Calculated properties

transition-state theory on r2SCAN+rVV10 predicts that (1-ethyl-1,4-cyclohexadiene)(ethylbenzene)ruthenium adsorbed on a full inhibitor layer of butylphosphonic acid (bound by BuPO3H2 + OH* → PC4H10O3* + H2O; 0.7 per nm²) on model SiOCH: methylated a-SiO₂, 2.8 Si-CH₃ nm⁻², 1.4 OH nm⁻² (surface cell area 1.45 nm², p = 10 Pa) (remark: not checked against measurements; one patch of a glass that a learned potential made; the slab may have a lower form; with estimated vibrations) has a log10 of the equilibrium fractional coverage by the intact molecule at 250 °C, ignoring reactions of -7.6.